DFT results

Crystal, Symmetry, Theory, Result
Tb₄SiBr₆, "Pbam, #55", r²SCAN+rVV10, 5d-projected electron count per Tb site in the occupied bands 1.9; occupied Tb 5d band center relative to the Fermi level -3.35 eV; 3p-projected electron count per Si site in the occupied bands 3.1; occupied Si 3p band center relative to the Fermi level -2.16 eV; 4p-projected electron count per Br site in the occupied bands 5.3; occupied Br 4p band center relative to the Fermi level -5.15 eV
Hf2RhGe2, C2/m, r2SCAN meta-GGA, 4p-projected electron count per Ge site in the occupied bands 3.0; occupied Ge 4p band center relative to the Fermi level -3.93 eV
CaAuGa, "Imm2, #44", r2SCAN meta-GGA, 5d-projected electron count per Au site in the occupied bands 9.7; occupied Au 5d band center relative to the Fermi level -4.81 eV; 4s-projected electron count per Ga site in the occupied bands 1.4; occupied Ga 4s band center relative to the Fermi level -6.23 eV; 4p-projected electron count per Ga site in the occupied bands 2.9; occupied Ga 4p band center relative to the Fermi level -2.36 eV
Ti₂RhIr₅, "Amm2, #38", r2SCAN meta-GGA, 3d-projected electron count per Ti site in the occupied bands 2.8; occupied Ti 3d band center relative to the Fermi level -2.51 eV; 4d-projected electron count per Rh site in the occupied bands 8.2; occupied Rh 4d band center relative to the Fermi level -3.02 eV; 5d-projected electron count per Ir site in the occupied bands 7.9; occupied Ir 5d band center relative to the Fermi level -3.35 eV